Computed values

PBEsol+DMFT predicts that lacunar spinel Nb₄GaS₈ (under an applied pressure of 8 GPa) has a largest lasting magnetic moment of any d shell in the paramagnetic regime of 0.147 Bohr magnetons, a largest equal-time local magnetic moment of any d shell of 1.674 Bohr magnetons and a mass enhancement factor of 1.129.

PBEsol+DMFT predicts that Cr2CN in Pmmn has a largest lasting magnetic moment of any d shell in the paramagnetic regime of 0.249 Bohr magnetons, a largest equal-time local magnetic moment of any d shell of 1.885 Bohr magnetons and a mass enhancement factor of 1.357.

PBEsol+DMFT predicts that ordered Zr₀.₅Ti₀.₅Ir₃ in #225 (+0.8% strain applied along the [001] axis) has a largest lasting magnetic moment of any d shell in the paramagnetic regime of 0.011 Bohr magnetons, a largest equal-time local magnetic moment of any d shell of 1.562 Bohr magnetons and a mass enhancement factor of 1.010.

PBEsol+DMFT gives MnPb₄ in #69 (with the lattice vectors of MnSn₄) a largest lasting magnetic moment of any d shell in the paramagnetic regime of 2.770 Bohr magnetons and a largest equal-time local magnetic moment of any d shell of 3.061 Bohr magnetons.